First-principles data

formula	system	method	remark	energy change from the stoichiometric interface (relative to O2 at 0 K, uncorrected) [eV per O added]
a shorted capacitor of polar (Pca21) Hf0.5Zr0.5O2 (001) between Ti-ended TiN(111) electrodes	8 cation planes thick, ordered alloy, rock-salt TiN strained to fit the film, abrupt single-domain model, polarization counted from cubic fluorite, with 1/6 O added for each outermost cation at its top interface, polarized toward the top interface	LDA on r2SCAN+rVV10 geometries	not checked against measurements; the reference film became distorted at an interface; includes any change in the interface's reconstruction	-5.50
ferroelectric o-phase (Pca21) Hf0.5Zr0.5O2 (001) layer between two grounded W (110) contacts	8 cation planes thick, ordered alloy, bcc W strained to fit the film, abrupt single-domain model, polarization counted from cubic fluorite, with 1/6 O added for each outermost cation at its top interface, polarized away from the top interface	RPBE on r2SCAN+rVV10 geometries	not checked against measurements; includes any change in the interface's reconstruction	-3.48